Within r²SCAN with semicore states, a Zn atom (bonded to 5 O at 1.93 to 2.22 Å) in non-crystalline In-Zn oxide of metal composition In:Zn = 1:3 (quenched sample no. 5, free of defects) (remark: such values missed their lab check; a learned potential made the glass) is found to have a ⁶⁷Zn quadrupole coupling C_Q (eQV_zz/h) of 17.1 MHz.

A Zn atom (bonded to 4 O; 3.64 Å from the defect) at an O vacancy (charge 0; the missing O was bonded to 2 Ga and 1 Zn; nearest metals Ga at 1.5 Å, Ga at 1.6 Å, Zn at 2.2 Å, Zn at 3.6 Å and Zn at 3.6 Å) in amorphous In-Ga-Zn oxide (In:Ga:Zn = 1:4:1) was studied in r2SCAN (remark: such values missed their lab check; a learned potential made the glass), where its ⁶⁷Zn quadrupole coupling C_Q (eQV_zz/h) equals 41.6 MHz and its asymmetry parameter of the nuclear quadrupole interaction equals 0.71.

A Zn atom (bonded to 4 O at 1.99 to 2.02 Å) in amorphous indium gallium zinc oxide with an atomic ratio of In:Ga:Zn = 2:1:3 (quenched sample no. 7, free of defects) was studied in r²SCAN with semicore states (remark: such values missed their lab check; a learned potential made the glass), where its ⁶⁷Zn quadrupole coupling C_Q (eQV_zz/h) equals 19.7 MHz.

Within HSE06 on r²SCAN geometries, a Zn atom (bonded to 4 O; 2.40 Å from the defect) at interstitial H (charge -1; as a hydroxyl; nearest metals Zn at 2.4 Å, Zn at 2.4 Å, Zn at 2.4 Å, Zn at 2.6 Å and Zn at 2.7 Å) in non-crystalline In-Zn oxide of metal composition In:Zn = 1:5 (remark: such values missed their lab check; a learned potential made the glass; metals trap two of the electrons, and in HSE06 such forms are almost never as stable as charge +1; includes a lasting rearrangement of the glass; the sign means little, as η is near 1) is found to have a ⁶⁷Zn quadrupole coupling C_Q (eQV_zz/h) of -23.6 MHz.

Within HSE06 on r²SCAN geometries, a Zn atom (bonded to 4 O; 3.66 Å from the defect) at interstitial H (charge -1; as H on metal; nearest metals Zn at 1.6 Å, Ga at 1.7 Å, Ga at 3.5 Å, In at 3.5 Å and In at 3.6 Å) in amorphous In-Ga-Zn oxide (In:Ga:Zn = 1:1:2) (remark: such values missed their lab check; a learned potential made the glass; usually not the lowest form at this charge) is found to have a ⁶⁷Zn quadrupole coupling C_Q (eQV_zz/h) of 37.4 MHz.

A Zn atom (bonded to 5 O; 2.87 Å from the defect) at interstitial H (charge -1; as a hydroxyl; nearest metals Zn at 2.3 Å, Ga at 2.4 Å, Ga at 2.5 Å, Ga at 2.7 Å and Ga at 2.8 Å) in non-crystalline Ga-Zn oxide of metal composition Ga:Zn = 2:1 was studied in r2SCAN (remark: such values missed their lab check; a learned potential made the glass; metals trap two of the electrons; includes a lasting rearrangement of the glass), where its ⁶⁷Zn quadrupole coupling C_Q (eQV_zz/h) equals 13.2 MHz and its asymmetry parameter of the nuclear quadrupole interaction equals 0.59.

Within r²SCAN with semicore states, a Zn atom (bonded to 4 O at 1.90 to 2.11 Å) in non-crystalline Ga-Zn oxide of metal composition Ga:Zn = 1:1 (quenched sample no. 6, free of defects) (remark: such values missed their lab check; a learned potential made the glass) is found to have a ⁶⁷Zn quadrupole coupling C_Q (eQV_zz/h) of -27.5 MHz.

Within LAK on r²SCAN geometries, a Zn atom (bonded to 4 O; 3.29 Å from the defect) at an O vacancy (charge 0; the missing O was bonded to 4 Zn; nearest metals Zn at 1.5 Å, Zn at 1.6 Å, Zn at 1.9 Å, Zn at 2.2 Å and Zn at 3.1 Å) in non-crystalline Ga-Zn oxide of metal composition Ga:Zn = 1:2 (remark: such values missed their lab check; a learned potential made the glass; the sign means little, as η is near 1) is found to have a ⁶⁷Zn quadrupole coupling C_Q (eQV_zz/h) of 25.6 MHz.

A Zn atom (bonded to 4 O; 3.66 Å from the defect) at an O vacancy holding two H (charge 0; as two H on metals; the missing O was bonded to 4 In; nearest metals In at 1.7 Å, In at 2.4 Å, In at 2.4 Å, In at 2.8 Å and Zn at 3.7 Å) in non-crystalline In-Zn oxide of metal composition In:Zn = 2:1 was studied in LAK on r²SCAN geometries (remark: such values missed their lab check; a learned potential made the glass; includes a lasting rearrangement of the glass), where its ⁶⁷Zn quadrupole coupling C_Q (eQV_zz/h) equals 15.3 MHz.

Within r2SCAN, a Zn atom (bonded to 4 O; 3.91 Å from the defect) at an O vacancy holding two H (charge 0; as two H on metals; the missing O was bonded to 2 Ga and 1 Zn; nearest metals Ga at 1.8 Å, Ga at 1.9 Å, Zn at 2.5 Å, Ga at 2.6 Å and Zn at 3.2 Å) in amorphous In-Ga-Zn oxide (In:Ga:Zn = 1:3:6) (remark: such values missed their lab check; a learned potential made the glass) is found to have a ⁶⁷Zn quadrupole coupling C_Q (eQV_zz/h) of -23.1 MHz and an asymmetry parameter of the nuclear quadrupole interaction of 0.48.

Within r2SCAN, a Zn atom (bonded to 5 O; to 4 O without the defect; 2.99 Å from the defect) at an O vacancy with one H 4.2 Å away (charge -1; as H on metal; the missing O was bonded to 2 In and 2 Zn; the metals nearest to the vacant site are In at 1.6 Å, Zn at 2.0 Å, Zn at 2.5 Å, In at 3.1 Å and Zn at 3.3 Å) in non-crystalline In-Zn oxide of metal composition In:Zn = 1:2 (remark: such values missed their lab check; a learned potential made the glass; it may ionize in a larger cell; metals trap two of the electrons, and in HSE06 such forms are almost never as stable as charge +1) is found to have a ⁶⁷Zn quadrupole coupling C_Q (eQV_zz/h) of 23.4 MHz and an asymmetry parameter of the nuclear quadrupole interaction of 0.11.

A Zn atom (bonded to 3 O and 1 H; to 4 O without the defect; 1.76 Å from the defect) at an O vacancy holding two H (charge +2; as one H on metal and a hydroxyl; the missing O was bonded to 4 Zn; nearest metals Zn at 1.9 Å, Zn at 1.9 Å, Zn at 2.3 Å, Zn at 2.9 Å and Zn at 3.1 Å) in non-crystalline Ga-Zn oxide of metal composition Ga:Zn = 1:5 was studied in HSE06 on r²SCAN geometries (remark: such values missed their lab check; a learned potential made the glass), where its ⁶⁷Zn quadrupole coupling C_Q (eQV_zz/h) equals -24.3 MHz.

Within LAK on r²SCAN geometries, a Zn atom (bonded to 4 O; 2.85 Å from the defect) at interstitial H (charge -1; as a hydroxyl; nearest metals Ga at 2.5 Å, Zn at 2.6 Å, Zn at 2.6 Å, Zn at 2.9 Å and Ga at 2.9 Å) in amorphous indium gallium zinc oxide with an atomic ratio of In:Ga:Zn = 1:1:4 (remark: such values missed their lab check; a learned potential made the glass; it may ionize in a larger cell; metals trap two of the electrons, and in HSE06 such forms are almost never as stable as charge +1) is found to have a ⁶⁷Zn quadrupole coupling C_Q (eQV_zz/h) of -10.4 MHz.

A Zn atom (neighbours O at 1.89, 2.04, 2.07, 2.11 and 2.37 Å; nearest metal Zn at 2.93 Å; 2.5 Å from the defect) at interstitial H (charge +1; as a hydroxyl; nearest metals In at 2.5 Å, Zn at 2.5 Å, Zn at 2.5 Å, Ga at 2.8 Å and Zn at 3.1 Å) in amorphous InGaZnO4 was studied in r2SCAN (remark: such values missed their lab check; a learned potential made the glass), where its ⁶⁷Zn quadrupole coupling C_Q (eQV_zz/h) equals -17.6 MHz and its asymmetry parameter of the nuclear quadrupole interaction equals 0.15.